1. trigonal PtCu$_{2}$ [P$\bar{3}$m1]: r2SCAN meta-GGA near-Fermi-level density of states (DOS, window half-width ≈ 0.2 eV) 0.352 states/eV per atom, mean carrier speed at the Fermi energy 8.420 10⁵ m/s
2. tetragonal CoCuAl$_{2}$ [P4/mmm], uniaxial [100] strain of +1.5%: DFT-LDA near-Fermi-level density of states (DOS, window half-width ≈ 0.2 eV) 0.509 states/eV per atom, mean carrier speed at the Fermi energy 4.572 10⁵ m/s, spin polarisation in the vicinity of the Fermi level -0.19 %, maximum local spin moment 0.274 μ_B
3. rhombohedral CuAl$_{3}$ [R$\bar{3}$m]: r2SCAN meta-GGA (remark: doubtful) near-Fermi-level density of states (DOS, window half-width ≈ 0.2 eV) 0.347 states/eV per atom
4. rhombohedral CoPtNi$_{2}$ [R$\bar{3}$m]: DFT-LDA near-Fermi-level density of states (DOS, window half-width ≈ 0.2 eV) 1.216 states/eV per atom, mean carrier speed at the Fermi energy 3.084 10⁵ m/s, spin polarisation in the vicinity of the Fermi level -71.10 %, maximum local spin moment 1.816 μ_B
5. Sr2ZrRuO6 [I4/m]: MS2 near-Fermi-level density of states (DOS, window half-width ≈ 0.2 eV) 0.272 states/eV per atom, spin polarisation in the vicinity of the Fermi level -100 %, maximum local spin moment 1.418 μ_B
6. hexagonal TiAl [P$\bar{6}$m2]: WC near-Fermi-level density of states (DOS, window half-width ≈ 0.2 eV) 1.259 states/eV per atom, mean carrier speed at the Fermi energy 2.932 10⁵ m/s, maximum local spin moment 0.000 μ_B
7. tetragonal Sr$_{2}$NbTiO$_{6}$ [P4/mmm], at a pressure of 6 GPa: DFT (PBEsol) near-Fermi-level density of states (DOS, window half-width ≈ 0.2 eV) 0.181 states/eV per atom
8. TaAsCl, two-dimensional crystal: AM05 near-Fermi-level density of states (DOS, window half-width ≈ 0.2 eV) 0.486 states/eV per atom